crystal; symmetry; method; bulk modulus K [GPa]
InCu3Te4; P-4m2, No. 115; r²SCAN+rVV10; 58
Nb4Rh3Pt2; C2/m; r2SCAN meta-GGA; 241
Mn3Se4; P-1, No. 2; r2SCAN meta-GGA; 45
RbBO2 (rubidium metaborate); R-3c, No. 167; r2SCAN meta-GGA; 33
SrS3O10; P2_1/c, No. 14; r2SCAN meta-GGA; 25
CoIr4Ga3; I4/mmm; r2SCAN meta-GGA; 250
Cu2HgSnS4; Pmn21; r2SCAN meta-GGA; 70
AlMnY3S7; P6_3, No. 173; r2SCAN meta-GGA; 63
FeCa2AsO6; P4mm, No. 99; r²SCAN+U; 101
Ag5Au3S4; P1; r2SCAN meta-GGA; 30
AlAu2Y; P6_3/mmc, No. 194; r2SCAN meta-GGA; 113
Pt4LaBa5; C2/m, No. 12; r2SCAN meta-GGA; 26